Simulation summary

crystal  space group  case  method  remark  result  experiment
B3N2P  Imm2  +0.8% uniaxial strain along [100]  DFT-LDA  doubtful  hole mass (harmonic mean over directions) 0.340 m_e  -
PbLa₂ZrO₆  P2₁/c, no. 14  -  DFT (PBEsol)  -  hole mass (harmonic mean over directions) 1.645 m_e  -
MgGa₂GeN₄  Pmm2, no. 25  -  mBJ  doubtful  hole mass (harmonic mean over directions) 1.415 m_e  -
27R-SiC  R3m  +2% uniaxial strain along [1-100]  GFN1-xTB (tight binding)  -  hole mass (harmonic mean over directions) 0.863 m_e  unstrained SiC (alpha, wurtzite, P63mc): hole mass 1 m_e (300 K)
Cu6Hg3As4S12  R3  +1.5% uniaxial strain along [0001]  DFT (PBE)  doubtful: the gap is so narrow that the bands may be inverted  hole mass (harmonic mean over directions) 0.203 m_e  -
Ge₂ZrTiO₆  Pmm2, no. 25  -  DFT (PBE)  -  hole mass (harmonic mean over directions) 0.821 m_e  -
ZnSc₂Se₄  I4̄2m, no. 121  lattice fixed to that of ZnIn₂Se₄  DFT-LDA  -  hole mass (harmonic mean over directions) 1.592 m_e  -
1:2 ordered perovskite barium magnesium niobate  -  uniaxially strained by -3.6% along [0001], zero transverse strain  r2SCAN+rVV10  -  hole mass (harmonic mean over directions) 1.328 m_e  -
Y₃In₂Al₃N₈  Cm, no. 8  -2.4% equibiaxial strain in (001)  PW91  -  hole mass (harmonic mean over directions) 0.664 m_e  -
Sr₂ZrSnO₆  I4/m, no. 87  +1.5% equibiaxial strain in (001)  rSCAN  doubtful  hole mass (harmonic mean over directions) 2.120 m_e  -
W2SeTe3  P-6m2  P3m1 order with 15% unlike pairs  PBE+D3(BJ)  -  hole mass (harmonic mean over directions) 0.560 m_e; energy relative to the P3m1 order with 20% unlike pairs 1.639 meV/atom; shear modulus (Hill average) 43.08 GPa; Young's modulus (Hill average) 101.0 GPa; highest zone-centre vibration of the computed cell 287.1 cm⁻¹; Poisson's ratio (Hill average) 0.173  -
rutile stannic oxide  P4₂/mnm, no. 136  ε_biax = +2% in the (001) plane, all other strains zero  DFT (PBE)  -  hole mass (harmonic mean over directions) 1.531 m_e; mean in-plane stress, positive in tension 6.121 GPa  -
Ag₂LiScCl₆  Fm3̄m, no. 225  external pressure of 1.5 GPa  r2SCAN meta-GGA  -  hole mass (harmonic mean over directions) 1.298 m_e  -
cubic perovskite cesium zinc trifluoride  -  -  LDA+U  doubtful  hole mass (harmonic mean over directions) 1.397 m_e  -
CdMnSeTe  R3m, no. 160  -  PBE+U  not the ground state  hole mass (harmonic mean over directions) 0.188 m_e; largest spin moment on one atom 4.583 μB  -
SnGeTi2O8  P3  at 1.5 GPa  DFT (PBEsol)  doubtful  hole mass (harmonic mean over directions) 3.240 m_e  -